DFT results

trigonal Li₇GaSi [P3m1] by derived from the RPA on formation and cohesion (on PBEsol's orbitals) -> RPA formation energy per Li atom -0.27 eV
skutterudite RhP₃ by r2SCAN -> atomic volume 16.2 Å^3/atom
orthorhombic BaCaSn [Pnma] by PBE -> magnetization M 0.00 μ_B/atom
orthorhombic SrBiO₂I [Cmcm] by r2SCAN+rVV10 -> ρ_calc 6.66 g cm⁻³, energy relative to competing phases -102 meV/atom, E_coh 4.39 eV/atom
cubic Cs₂ThBr₆ [Fm-3m] by r2SCAN -> optical dielectric constant calculated with r2SCAN 3.10
tetragonal LiBe₂AlTe₄ [I-42m] by r2SCAN+rVV10 -> enthalpy of formation -0.60 eV/atom
hexagonal Y₃Sb [P6₃/mmc] by PBE -> magnetization M 0.27 μ_B/atom
orthorhombic LiMnRuAs [Cmme] by r2SCAN -> atomic volume 13.9 Å^3/atom